Calculated properties

(0001)-oriented rhombohedral CoCu3Be8 surface (R3m), slab: large by r²SCAN => adsorption energy of Cl by r2SCAN -1.75 eV, adsorption energy of OH by r2SCAN -1.94 eV, adsorption energy of Cl less that of OH by r2SCAN 0.18 eV
(001)-oriented tetragonal MgTiCu surface (P4/nmm), slab: large by r²SCAN => adsorption energy of Cl by r2SCAN -2.07 eV, adsorption energy of OH by r2SCAN -1.49 eV, adsorption energy of Cl less that of OH by r2SCAN -0.59 eV
HgAl (P4/nmm), (102) surface, slab: large by r²SCAN => adsorption energy of Cl by r2SCAN -1.38 eV
(10-14)-oriented hexagonal TiBeP surface (P6_3/mmc), slab: large by r²SCAN => adsorption energy of Cl by r2SCAN -2.20 eV, adsorption energy of OH by r2SCAN -1.96 eV, adsorption energy of Cl less that of OH by r2SCAN -0.24 eV